crystal & system & functional & remark & result \\
\hline
a shorted capacitor of wurtzite Al0.75Sc0.25N (0001) between Mo(110) electrodes & 8 cation planes thick, ordered alloy with zigzag chains of the rarer cation, bcc Mo strained to fit the film, abrupt single-domain model, at the interface that the polarization points away from & r²SCAN+rVV10 & not checked against measurements; the electrode is strained by up to 6.3% & N_contacts/A for N(film)–Mo(electrode) 20.9 per nm²; d_min(N_film–Mo_electrode) 2.10 angstrom; average contact length d_avg from nitrogen in the film to molybdenum in the electrode 2.35 angstrom; N_contacts/A for Al(film)–Mo(electrode) 18.1 per nm²; d_min(Al_film–Mo_electrode) 2.76 angstrom; average contact length d_avg from aluminum in the film to molybdenum in the electrode 2.98 angstrom \\
shorted MIM capacitor with a wurtzite Al0.67Sc0.33N(0001) dielectric and Mo(110) electrodes & 8 cation planes thick, ordered alloy with zigzag chains of the rarer cation, bcc Mo strained to fit the film, abrupt single-domain model, with 2/3 N added for each outermost cation at its top interface, polarized toward the top interface, at the interface that the polarization points toward & r²SCAN+rVV10 & not checked against measurements & N_contacts/A for N(film)–Mo(electrode) 21.7 per nm²; d_min(N_film–Mo_electrode) 2.00 angstrom; average contact length d_avg from nitrogen in the film to molybdenum in the electrode 2.08 angstrom; N_contacts/A for Sc(film)–Mo(electrode) 8.4 per nm²; d_min(Sc_film–Mo_electrode) 3.14 angstrom; average contact length d_avg from scandium in the film to molybdenum in the electrode 3.47 angstrom \\
a shorted capacitor of wurtzite AlN (0001) between Mo(110) electrodes & 12 cation planes thick, bcc Mo strained to fit the film, abrupt single-domain model, at the interface that the polarization points away from & r²SCAN+rVV10 & not checked against measurements & N_contacts/A for N(film)–Mo(electrode) 21.6 per nm²; d_min(N_film–Mo_electrode) 2.16 angstrom; average contact length d_avg from nitrogen in the film to molybdenum in the electrode 2.39 angstrom; N_contacts/A for Al(film)–Mo(electrode) 21.6 per nm²; d_min(Al_film–Mo_electrode) 2.73 angstrom; average contact length d_avg from aluminum in the film to molybdenum in the electrode 2.97 angstrom \\